Computed values

formula	space group	theory	reflectance at a wavelength of 450 nm [%]	reflectance at a wavelength of 550 nm [%]	reflectance at a wavelength of 633 nm [%]	reflectance at a wavelength of 650 nm [%]
monoclinic PdBa₂As₂	No. 12	r2SCAN+rVV10	37	35	36	36
Ru2Si	Cm	r2SCAN	55	54	59	60
cubic AlPdCoSc	No. 216	r2SCAN	39	53	50	51
trigonal Ga₆Ta₁₀B	No. 162	r2SCAN	48	54	54	54
LaPdAs2	Cmcm	r2SCAN	45	49	50	49
orthorhombic Ga₃PtLa₂	No. 69	r2SCAN	40	41	46	47
rhombohedral In₃ZnRh₃	No. 166	r2SCAN	50	60	63	63
orthorhombic PdIrTa	No. 63	r2SCAN	51	54	55	56